Simulation summary

aqueous acid attack by H3O⁺ on cluster-modeled SiO2 (Si(OSiH3)F2-OSiH3) with hydrolytic Si-O bond rupture, associative pathway, 4 additional explicit waters, etchant concentration 1 mol/L by ωB97M-V/SMD//B3LYP-D4 (remark: this method missed its lab check; probably too high, as the hydronium must stay beside the bond) → Gibbs free energy of association of the separated reactants into the reactant complex at 25 °C 29.9 kJ mol⁻¹, free energy of the Si–O bond-forming transition state TS1 relative to the isolated reactants at 25 °C 61.7 kJ mol⁻¹, free energy of intermediate 1 (adduct) at 25 °C with respect to the separated reactants 52.4 kJ mol⁻¹, G_rel of the 2nd TS (2 H transfers, T = 25 °C, zero at isolated reactants) 65.1 kJ mol⁻¹, ΔG(IM2) relative to isolated reactants (adduct, T = 25 °C) 56.7 kJ mol⁻¹, ΔG‡ for Si-O bond cleavage via TS3 measured from the separated reactants at 25 °C 62.9 kJ mol⁻¹
aqueous acid attack by H3O⁺ on cluster-modeled SiGe (Si(GeH3)3-OH) with hydrolytic Si-O bond rupture, associative pathway, 3 additional explicit waters, etchant concentration 1 mol/L by LC-ωPBE-D3(BJ)/SMD//B3LYP-D4 (remark: this method missed its lab check; probably too high, as the hydronium must stay beside the bond) → Gibbs free energy of association of the separated reactants into the reactant complex at 25 °C 31.2 kJ mol⁻¹, Gibbs free energy change for forming the intermediate adduct from the separated reactants at 25 °C 62.2 kJ mol⁻¹, free energy of the product complex with respect to the isolated reactants at 25 °C 26.0 kJ mol⁻¹
Si–N bond cleavage by aqueous OH⁻ in the silicon nitride cluster model Si(NH2)3-NH2, associative pathway, 4 additional explicit waters, etchant concentration 1 mol/L by r2SCAN-D4/SMD//B3LYP-D4 (remark: this method missed its lab check) → Gibbs free energy of association of the separated reactants into the reactant complex at 25 °C 19.3 kJ mol⁻¹, free energy of the Si–O bond-forming transition state TS1 relative to the isolated reactants at 25 °C 56.8 kJ mol⁻¹, free energy of intermediate 1 (adduct) at 25 °C with respect to the separated reactants 29.5 kJ mol⁻¹, ΔG(IM2) relative to isolated reactants (adduct, T = 25 °C) 5.5 kJ mol⁻¹, ΔG‡ for Si-N bond cleavage via TS3 measured from the separated reactants at 25 °C 9.4 kJ mol⁻¹, free energy of the product complex with respect to the isolated reactants at 25 °C -53.5 kJ mol⁻¹
Ge(OH)F2-OSiH3 + H2O (aqueous Ge–O cleavage, SiGe oxide cluster model), associative mechanism, in pure water, 3 extra water molecules treated explicitly by LC-ωPBE-D3(BJ)/SMD//B3LYP-D4 (remark: this method missed its lab check) → Gibbs free energy of association of the separated reactants into the reactant complex at 25 °C 17.0 kJ mol⁻¹, free energy of intermediate 1 (adduct) at 25 °C with respect to the separated reactants -7.8 kJ mol⁻¹, ΔG_TS2 relative to the free reactants (Ge-O bond forming, T = 25 °C) 7.9 kJ mol⁻¹, ΔG(IM2) relative to isolated reactants (adduct, T = 25 °C) -0.5 kJ mol⁻¹, Gibbs free energy of the third intermediate (adduct) relative to the separated reactants at 25 °C 17.5 kJ mol⁻¹, ΔG(separated reactants → adduct Int4) at 25 °C 12.4 kJ mol⁻¹
oxidation of the Si–Si bond in the silicon cluster model Si(SiH3)F2-SiH3 by HO2⁻ in aqueous solution, 2 additional explicit water molecules, 1 M etchant, stepwise oxidation by r2SCAN-D4/SMD//B3LYP-D4 (remark: this method missed its lab check) → Gibbs free energy of association of the separated reactants into the reactant complex at 25 °C 23.3 kJ mol⁻¹, Gibbs free energy change for forming the intermediate adduct from the separated reactants at 25 °C -46.4 kJ mol⁻¹, relative Gibbs energy of TS2 at 25 °C (forming Si-O, breaking Si-Si and O-O, transferring H, separated reactants = 0) -52.8 kJ mol⁻¹, free energy of the product complex with respect to the isolated reactants at 25 °C -581.0 kJ mol⁻¹
Si-H oxidation at an edge SiH-H site of an H-terminated Si₁₀ cluster model of Si(100), by aqueous H2O2/HCl, concerted oxidation pathway, 3 extra explicit waters, 1 mol L⁻¹ pre-associated etchant by PBE0-D3(BJ)/SMD//B3LYP-D4 (remark: this method missed its lab check) → Gibbs free energy of association of the separated reactants into the reactant complex at 25 °C 30.5 kJ mol⁻¹, activation Gibbs energy ΔG‡ with respect to separated reactants, Si–O and H–O bonds forming, Si–H and O–O bonds breaking, H transfer, 25 °C 115.3 kJ mol⁻¹, free energy of the product complex with respect to the isolated reactants at 25 °C -397.9 kJ mol⁻¹
Ge–H bond-breaking reaction of SiGe with HF in aqueous media (cluster model: Ge(GeH3)(SiH3)2–H), 3 additional explicit water molecules, 1 M etchant, direct pathway without adduct formation by ωB97M-V/SMD//B3LYP-D4 (remark: this method missed its lab check) → Gibbs free energy of association of the separated reactants into the reactant complex at 25 °C 30.9 kJ mol⁻¹, Gibbs energy of activation Δ‡G from separated reactants (germanium–fluorine bond formation, germanium–hydrogen bond cleavage and hydrogen transfer, T = 25 °C) 149.5 kJ mol⁻¹, free energy of the product complex with respect to the isolated reactants at 25 °C 19.4 kJ mol⁻¹
Si-C scission of Si(OH)3-C6H5 by F⁻ in water, modelling a low-k film before or after plasma exposure, associative pathway, 3 additional explicit waters, etchant concentration 1 mol/L by ωB97M-V/SMD//B3LYP-D4 (remark: this method missed its lab check) → Gibbs free energy of association of the separated reactants into the reactant complex at 25 °C 17.3 kJ mol⁻¹, free energy of the Si–F bond-forming transition state TS1 relative to the isolated reactants at 25 °C 46.7 kJ mol⁻¹, Gibbs free energy change for forming the intermediate adduct from the separated reactants at 25 °C 32.7 kJ mol⁻¹, G(TS2) − ΣG(isolated reactants) for Si–C breaking with 2 H transfers at 25 °C 135.9 kJ mol⁻¹, free energy of the product complex with respect to the isolated reactants at 25 °C -70.0 kJ mol⁻¹
aqueous cleavage of the Si-O bond of Si(CH3)(OH)2-OSiH3 (a cluster model of a low-k organosilicate) by acetic acid, associative pathway, 3 additional explicit waters, etchant concentration 1 mol/L by ωB97M-V/C-PCM//B3LYP-D4 (remark: this method missed its lab check) → Gibbs free energy of association of the separated reactants into the reactant complex at 25 °C 19.0 kJ mol⁻¹, first transition-state free energy with respect to infinitely separated reactants (silicon–oxygen bond formation and hydrogen transfer, 25 °C) 84.7 kJ mol⁻¹, Gibbs free energy change for forming the intermediate adduct from the separated reactants at 25 °C 79.7 kJ mol⁻¹, G_rel(TS2) at 25 °C (Si–O bond rupture, isolated reactants = 0) 81.2 kJ mol⁻¹, free energy of the product complex with respect to the isolated reactants at 25 °C 53.6 kJ mol⁻¹
the aqueous cleavage of the Si-O bond of Si(OH)3-OAs(OH)2 (a cluster model of arsenic-doped oxide) by OH⁻ with N(CH3)4⁺, 3 further explicit waters, etchant at 1 mol/L, its parts already together, associative path by ωB97M-V/C-PCM//B3LYP-D4 (remark: this method missed its lab check) → Gibbs free energy of association of the separated reactants into the reactant complex at 25 °C -44.1 kJ mol⁻¹, first transition-state free energy with respect to infinitely separated reactants (silicon–oxygen bond formation and hydrogen transfer, 25 °C) 13.4 kJ mol⁻¹, Gibbs free energy change for forming the intermediate adduct from the separated reactants at 25 °C -12.3 kJ mol⁻¹, G_rel(TS2) at 25 °C (Si–O bond rupture, isolated reactants = 0) -0.8 kJ mol⁻¹, free energy of the product complex with respect to the isolated reactants at 25 °C -40.8 kJ mol⁻¹
the aqueous cleavage of the Si-Cl bond of Si(SiH3)3-Cl (a cluster model of silicon after a halogen's etch) by acid hydrolysis with H3O⁺, 2 further explicit waters, etchant at 1 mol/L, associative path by PBE0-D3(BJ)/SMD//B3LYP-D4 (remark: this method missed its lab check; probably too high, as the hydronium must stay beside the bond) → Gibbs free energy of association of the separated reactants into the reactant complex at 25 °C 30.2 kJ mol⁻¹, Gibbs free energy change for forming the intermediate adduct from the separated reactants at 25 °C 76.4 kJ mol⁻¹, free energy of the product complex with respect to the isolated reactants at 25 °C 69.8 kJ mol⁻¹
H3PO4 attack on cluster-modeled low-k organosilicate (Si(CH3)(OH)2-OSiH3) in water with Si-O bond rupture, associative pathway, 4 additional explicit waters, etchant concentration 1 mol/L by r2SCAN-D4/SMD//B3LYP-D4 (remark: this method missed its lab check) → Gibbs free energy of association of the separated reactants into the reactant complex at 25 °C 10.6 kJ mol⁻¹, free energy of the Si–O bond-forming transition state TS1 relative to the isolated reactants at 25 °C 67.2 kJ mol⁻¹, Gibbs free energy change for forming the intermediate adduct from the separated reactants at 25 °C 62.3 kJ mol⁻¹, Gibbs free energy of TS2 (Si–O bond cleavage with H transfer) relative to the separated reactants at 25 °C 67.2 kJ mol⁻¹, free energy of the product complex with respect to the isolated reactants at 25 °C 16.2 kJ mol⁻¹
Ge–Se bond cleavage in GeH2(OH)-SeGeH3 (a cluster model of GeSe) by HF in aqueous solution, associative pathway, 3 additional explicit waters, etchant concentration 1 mol/L by ωB97M-V/SMD//B3LYP-D4 (remark: this method missed its lab check) → Gibbs free energy of association of the separated reactants into the reactant complex at 25 °C 20.4 kJ mol⁻¹, Gibbs energy change at 25 °C on going from the separated reactants to transition state 1 (Ge-F formation accompanied by 2 H transfers) 58.2 kJ mol⁻¹, Gibbs free energy change for forming the intermediate adduct from the separated reactants at 25 °C 54.3 kJ mol⁻¹, G_rel(TS2) at 25 °C (Ge–Se bond rupture, isolated reactants = 0) 65.4 kJ mol⁻¹, free energy of the product complex with respect to the isolated reactants at 25 °C 36.9 kJ mol⁻¹
aqueous cleavage of the Si-H bond of SiH(CH3)2-H (a cluster model of hydrogen-rich SiC or SiCO) by F⁻, associative pathway, 3 additional explicit waters, etchant concentration 1 mol/L by ωB97M-V/SMD//B3LYP-D4 (remark: this method missed its lab check) → Gibbs free energy of association of the separated reactants into the reactant complex at 25 °C 32.3 kJ mol⁻¹, free energy of the Si–F bond-forming transition state TS1 relative to the isolated reactants at 25 °C 85.4 kJ mol⁻¹, ΔG of the second intermediate vs. separated reactants (bond broken, new group bound to the center, 25 °C) 93.7 kJ mol⁻¹, Gibbs energy ΔG of transition state 3 (hydrogen transfer step) with respect to infinitely separated reactants at 25 °C 100.9 kJ mol⁻¹, free energy of the product complex with respect to the isolated reactants at 25 °C -10.1 kJ mol⁻¹
aqueous oxidation of the Si-H bond of SiH(CH3)2-H (a cluster model of hydrogen-rich SiC or SiCO) by HO2⁻, etchant conc. 1 M, single-step oxidation, 3 added explicit H₂O by PBE0-D3(BJ)/SMD//B3LYP-D4 (remark: this method missed its lab check) → Gibbs free energy of association of the separated reactants into the reactant complex at 25 °C 17.3 kJ mol⁻¹, activation Gibbs energy ΔG‡ with respect to separated reactants, Si–O and H–O bonds forming, Si–H and O–O bonds breaking, H transfer, 25 °C 78.1 kJ mol⁻¹, free energy of the product complex with respect to the isolated reactants at 25 °C -422.7 kJ mol⁻¹
reaction SiF3-OZr(OH)3 + HF + H3O⁺ (aqueous Si–O cleavage, Zr silicate cluster model), reactants plus 3 explicit H2O, preformed etchant complex conc. 1 M, associative mechanism by ωB97M-V/C-PCM//B3LYP-D4 (remark: this method missed its lab check; includes the metal's uptake of water; the metal may hold too few waters; forms with a further bridge, which can be much lower, were left out) → Gibbs free energy of association of the separated reactants into the reactant complex at 25 °C -82.7 kJ mol⁻¹, first transition-state free energy with respect to infinitely separated reactants (silicon–fluorine bond formation and hydrogen transfer, 25 °C) -67.3 kJ mol⁻¹, free energy of intermediate 1 (adduct) at 25 °C with respect to the separated reactants -93.6 kJ mol⁻¹, relative free energy of the second transition structure (H transfer) at 25 °C, with the sum of the isolated reactants set to zero -60.1 kJ mol⁻¹, ΔG(IM2) relative to isolated reactants (adduct, T = 25 °C) -72.5 kJ mol⁻¹, relative Gibbs energy of the third transition state (Si-O bond formation, 25 °C, separated reactants = 0) -70.9 kJ mol⁻¹
Ge-Ge bond cleavage in GeH2(GeH3)-GeH3 (a cluster model of germanium) by HF2⁻ in aqueous solution, 2 additional explicit water molecules, 1 M etchant, direct pathway without adduct formation by r2SCAN-D4/SMD//B3LYP-D4 (remark: this method missed its lab check) → Gibbs free energy of association of the separated reactants into the reactant complex at 25 °C 28.3 kJ mol⁻¹, Gibbs energy of the transition state relative to the separated reactants (2 Ge-F bonds form, Ge-Ge breaks and H transfer, 25 °C) 150.8 kJ/mol, free energy of the product complex with respect to the isolated reactants at 25 °C 40.0 kJ mol⁻¹
oxidation of the Si–Si bond in the silicon cluster model SiH(SiH3)2-SiH3 by HO2⁻ in aqueous solution, 1 explicit waters beyond the reactants, c(etchant) = 1 mol/L, multistep oxidation by PBE0-D3(BJ)/SMD//B3LYP-D4 (remark: this method missed its lab check; with so few waters the separated reactants lie too high, so the etchant seems too reactive) → Gibbs free energy of association of the separated reactants into the reactant complex at 25 °C 35.0 kJ mol⁻¹, G_rel (intermediate, scissile bond intact, 25 °C, zero at separated reactants) 8.2 kJ mol⁻¹, relative free energy ΔG of transition state 2 (Si–O formation with rupture of Si–Si and O–O) at 25 °C with the separated reactants taken as zero 24.0 kJ mol⁻¹, free energy of the product complex with respect to the isolated reactants at 25 °C -466.9 kJ mol⁻¹
Ge–Cl bond cleavage in Ge(OH)3-Cl by HCl in aqueous solution, reactants plus 3 explicit H2O, preformed etchant complex conc. 1 M, associative mechanism by r2SCAN-D4/SMD//B3LYP-D4 (remark: this method missed its lab check) → Gibbs free energy of association of the separated reactants into the reactant complex at 25 °C 11.8 kJ mol⁻¹, Gibbs free energy change for forming the intermediate adduct from the separated reactants at 25 °C 20.2 kJ mol⁻¹, free energy of the product complex with respect to the isolated reactants at 25 °C 10.8 kJ mol⁻¹
oxidation of the Si–H bond of SiF3-H in aqueous H2O2/HF solution, extra explicit H2O: 3, etchant: 1 M and preassociated, oxidation: multistep by ωB97M-V/C-PCM//B3LYP-D4 (remark: this method missed its lab check) → Gibbs free energy of association of the separated reactants into the reactant complex at 25 °C 25.6 kJ mol⁻¹, first transition-state free energy with respect to infinitely separated reactants (silicon–oxygen bond formation and hydrogen transfer, 25 °C) 40.2 kJ mol⁻¹, Gibbs free energy change for forming the intermediate adduct from the separated reactants at 25 °C 33.3 kJ mol⁻¹, relative free energy ΔG of transition state 2 (H–O formation with rupture of Si–H and O–O) at 25 °C with the separated reactants taken as zero 85.3 kJ mol⁻¹, free energy of the product complex with respect to the isolated reactants at 25 °C -470.8 kJ mol⁻¹
the aqueous cleavage of the Sn-O bond of Sn(OH)3-OSi(OH)3 (a cluster model of a silicate of Sn) by HF2⁻, 3 further explicit waters, etchant at 1 mol/L, a path on which the metal first binds the new group by ωB97M-V/C-PCM//B3LYP-D4 (remark: this method missed its lab check; includes the metal's uptake of water; the metal may hold too few waters; forms with a further bridge, which can be much lower, were left out) → Gibbs free energy of association of the separated reactants into the reactant complex at 25 °C -62.9 kJ mol⁻¹, relative Gibbs energy of TS2 at 25 °C (forming Sn–F bond, 2 H transfers, separated reactants = 0) -52.4 kJ mol⁻¹, relative Gibbs energy ΔG of INT2 (bond uncleaved, incoming non-water group bound to the metal, 25 °C, separated reactants as zero) -96.9 kJ mol⁻¹, ΔG‡ for Sn-O bond cleavage via TS3 measured from the separated reactants at 25 °C -67.9 kJ mol⁻¹
wet-etch step in which HCl(aq) cleaves the Ga-O bond of Ga(OH)2(H2O)-OZn(OH)(H2O)2 (a cluster standing in for IGZO, ITO or another oxide of In, Ga, Zn or Sn), explicit solvation by 3 extra waters, 1 molar etchant in preassociated form, bond from metal to entering group formed first by r2SCAN-D4/SMD//B3LYP-D4 (remark: this method missed its lab check; includes the metal's uptake of water; the metal may hold too few waters; forms with a further bridge, which can be much lower, were left out) → Gibbs free energy of association of the separated reactants into the reactant complex at 25 °C -69.5 kJ mol⁻¹, free energy of the Ga–Cl bond-forming transition state TS1 relative to the isolated reactants at 25 °C -42.1 kJ mol⁻¹, free energy of the product complex with respect to the isolated reactants at 25 °C -42.0 kJ mol⁻¹
Si–N bond cleavage by aqueous HF2⁻ in the silicon nitride cluster model SiF3-N(SiH3)2, +1 explicit H2O, [etchant] = 1 M, associative route by r2SCAN-D4/SMD//B3LYP-D4 (remark: this method missed its lab check; with so few waters the separated reactants lie too high, so the etchant seems too reactive) → Gibbs free energy of association of the separated reactants into the reactant complex at 25 °C 33.2 kJ mol⁻¹, free energy of intermediate 1 (adduct) at 25 °C with respect to the separated reactants -25.8 kJ mol⁻¹, relative Gibbs energy of TS2 at 25 °C (forming Si–O bond, 2 H transfers, separated reactants = 0) 18.1 kJ mol⁻¹, ΔG(IM2) relative to isolated reactants (adduct, T = 25 °C) -33.2 kJ mol⁻¹, ΔG‡ for Si-N bond cleavage via TS3 measured from the separated reactants at 25 °C -32.9 kJ mol⁻¹, free energy of the product complex with respect to the isolated reactants at 25 °C -73.6 kJ mol⁻¹
the aqueous cleavage of the Ge-Si bond of Ge(SiH3)2(OH)-SiH3 (a cluster model of SiGe) by HF2⁻ with NH4⁺, 3 further explicit waters, etchant at 1 mol/L, its parts already together, direct path with no adduct by ωB97M-V/SMD//B3LYP-D4 (remark: this method missed its lab check) → Gibbs free energy of association of the separated reactants into the reactant complex at 25 °C 21.6 kJ mol⁻¹, intermediate free energy referenced to the free reactants (bond broken, entering group bonded to the centre, 25 °C) 154.7 kJ mol⁻¹, free energy of the product complex with respect to the isolated reactants at 25 °C -9.3 kJ mol⁻¹
acid hydrolysis of the Si-O bond of Si(CF3)(OH)2-OSiH3 by H3O⁺ in water (cluster model of a low-k film or silane monolayer), associative pathway, 3 additional explicit waters, etchant concentration 1 mol/L by ωB97M-V/C-PCM//B3LYP-D4 (remark: this method missed its lab check; probably too high, as the hydronium must stay beside the bond) → Gibbs free energy of association of the separated reactants into the reactant complex at 25 °C 44.9 kJ mol⁻¹, free energy of the Si–O bond-forming transition state TS1 relative to the isolated reactants at 25 °C 67.6 kJ mol⁻¹, free energy of intermediate 1 (adduct) at 25 °C with respect to the separated reactants 67.4 kJ mol⁻¹, relative free energy of the second transition structure (H transfer) at 25 °C, with the sum of the isolated reactants set to zero 89.6 kJ mol⁻¹, ΔG(IM2) relative to isolated reactants (adduct, T = 25 °C) 73.3 kJ mol⁻¹, ΔG(isolated reactants → TS3) at 25 °C with Si-O bond breaking and H transfer in TS3 84.0 kJ mol⁻¹
the aqueous cleavage of the W-O bond of WO2(OH)-OWO2OH (a cluster model of WO3) by HF2⁻, 6 further explicit waters, etchant at 1 mol/L, a path on which the metal first binds the new group by r2SCAN-D4/SMD//B3LYP-D4 (remark: this method missed its lab check; includes the metal's uptake of water; the metal may hold too few waters; forms with a further bridge, which can be much lower, were left out) → Gibbs free energy of association of the separated reactants into the reactant complex at 25 °C -77.1 kJ mol⁻¹, first transition-state free energy with respect to infinitely separated reactants (tungsten–fluorine bond formation and hydrogen transfer, 25 °C) -60.1 kJ mol⁻¹, G_rel of the 1st intermediate (intact bond, new metal-bound group other than H2O, T = 25 °C, referenced to separated reactants) -93.1 kJ mol⁻¹, G_rel of the second TS (H transfer and W–F bond formation, 25 °C, zero at the isolated reactants) -73.9 kJ mol⁻¹, relative Gibbs energy ΔG of INT2 (bond uncleaved, incoming non-water group bound to the metal, 25 °C, separated reactants as zero) -110.0 kJ mol⁻¹, ΔG‡ for W-O bond cleavage via TS3 measured from the separated reactants at 25 °C -56.1 kJ mol⁻¹
oxidation by H2O2(aq) combined with F⁻ of the silicon-germanium bond in the SiH3-GeH3 cluster used to model SiGe, extra explicit H2O: 3, etchant: 1 M and preassociated, oxidation: multistep by r2SCAN-D4/SMD//B3LYP-D4 (remark: this method missed its lab check) → Gibbs free energy of association of the separated reactants into the reactant complex at 25 °C 25.0 kJ mol⁻¹, Gibbs energy change at 25 °C on going from the separated reactants to transition state 1 (Si-O formation accompanied by 2 H transfers) 64.9 kJ mol⁻¹, Gibbs free energy change for forming the intermediate adduct from the separated reactants at 25 °C 61.1 kJ mol⁻¹, G(TS2) − G(separated reactants) at 25 °C (TS2: Ge–O formation, Si–Ge and O–O cleavage, H transfer) 62.1 kJ mol⁻¹, free energy of the product complex with respect to the isolated reactants at 25 °C -389.6 kJ mol⁻¹
Ga-O bond-breaking step in the wet etch of Ga(OH)2(H2O)-OSi(OH)3 (cluster model of Ga silicate) by aqueous HF with H3O⁺, explicit solvation by 3 extra waters, 1 molar etchant in preassociated form, bond from metal to entering group formed first by ωB97M-V/SMD//B3LYP-D4 (remark: this method missed its lab check; includes the metal's uptake of water; the metal may hold too few waters; forms with a further bridge, which can be much lower, were left out) → Gibbs free energy of association of the separated reactants into the reactant complex at 25 °C -50.5 kJ mol⁻¹, G_rel of the 1st intermediate (intact bond, new metal-bound group other than H2O, T = 25 °C, referenced to separated reactants) -75.8 kJ mol⁻¹, relative free energy of the second transition structure (H transfer) at 25 °C, with the sum of the isolated reactants set to zero -43.0 kJ mol⁻¹, relative Gibbs energy ΔG of INT2 (bond uncleaved, incoming non-water group bound to the metal, 25 °C, separated reactants as zero) -51.4 kJ mol⁻¹, ΔG‡ for Ga-O bond cleavage via TS3 measured from the separated reactants at 25 °C -30.0 kJ mol⁻¹
the aqueous oxidation of the Si-Sb bond of SiH2(OH)-SbH2 (a cluster model of antimony-doped silicon) by H2O2 with NH3, 3 further explicit waters, etchant at 1 mol/L, its parts already together, multistep oxidation by PBE0-D3(BJ)/SMD//B3LYP-D4 (remark: this method missed its lab check) → Gibbs free energy of association of the separated reactants into the reactant complex at 25 °C 14.8 kJ mol⁻¹, free energy of the Si–O bond-forming transition state TS1 relative to the isolated reactants at 25 °C 52.3 kJ mol⁻¹, free energy of intermediate 1 (adduct) at 25 °C with respect to the separated reactants 29.9 kJ mol⁻¹, ΔG of the second intermediate vs. separated reactants (bond broken, new group bound to the center, 25 °C) 19.0 kJ mol⁻¹, Gibbs energy of the third transition state relative to the separated reactants (Sb-O forms, O-O breaks and H transfer, 25 °C) 36.5 kJ/mol, free energy of the product complex with respect to the isolated reactants at 25 °C -396.4 kJ mol⁻¹
Si–P rupture in SiH2(OH)–PH2 by NH2O⁻ in aqueous medium (cluster model, Si:P), associative pathway, 3 additional explicit waters, etchant concentration 1 mol/L by DLPNO-CCSD(T)/CBS//B3LYP-D4 plus ωB97M-V/SMD solvation (remark: this method missed its lab check) → Gibbs free energy of association of the separated reactants into the reactant complex at 25 °C -21.4 kJ mol⁻¹, free energy of the Si–O bond-forming transition state TS1 relative to the isolated reactants at 25 °C 16.4 kJ mol⁻¹, free energy of intermediate 1 (adduct) at 25 °C with respect to the separated reactants -14.5 kJ mol⁻¹, G_rel(TS2) at 25 °C (Si–P bond rupture, isolated reactants = 0) -3.9 kJ mol⁻¹, ΔG of the second intermediate vs. separated reactants (bond broken, new group bound to the center, 25 °C) -22.4 kJ mol⁻¹, Gibbs energy ΔG of transition state 3 (hydrogen transfer step) with respect to infinitely separated reactants at 25 °C -18.6 kJ mol⁻¹
aqueous cleavage of the Si-C bond of Si(OH)-CH2 at a corner of the cage Si4(CH2)6, whose other corners bear H (a cluster model of SiC) by acid hydrolysis with H3O⁺, reactants plus 3 explicit H2O, etchant conc. 1 M, dissociative mechanism by ωB97M-V/SMD//B3LYP-D4 (remark: this method missed its lab check; probably too high, as the hydronium must stay beside the bond) → Gibbs free energy of association of the separated reactants into the reactant complex at 25 °C 29.3 kJ mol⁻¹, Gibbs energy of the first transition state relative to the separated reactants (Si-C breaks and 3 H transfers, 25 °C) 157.9 kJ/mol, Gibbs energy of the reaction intermediate referenced to the infinitely separated reactants (after bond scission, with no group in its place, 25 °C) 71.6 kJ mol⁻¹, free energy of the product complex with respect to the isolated reactants at 25 °C -37.8 kJ mol⁻¹
oxidation of the Si-Si bond in the SiGe cluster model Si(OH)3-Si(GeH3)3 by aqueous H2O2, 3 additional explicit water molecules, 1 M etchant, stepwise oxidation by ωB97M-V/C-PCM//B3LYP-D4 (remark: this method missed its lab check) → Gibbs free energy of association of the separated reactants into the reactant complex at 25 °C 23.1 kJ mol⁻¹, Gibbs free energy change for forming the intermediate adduct from the separated reactants at 25 °C 73.3 kJ mol⁻¹, free energy of the second transition state (formation of the Si-O bond, cleavage of the Si-Si and O-O bonds and 2 hydrogen transfers) with respect to the isolated reactants at 25 °C 106.7 kJ mol⁻¹, free energy of the product complex with respect to the isolated reactants at 25 °C -498.2 kJ mol⁻¹